{"formula": "Li₉BiSb₂", "sg": "Immm", "xc": "revPBE", "remark": "doubtful: it includes the strain energy of another functional's geometry", "energy of mixing from Li3Sb and Li3Bi in the Fm-3m structure [meV/atom]": 1.519}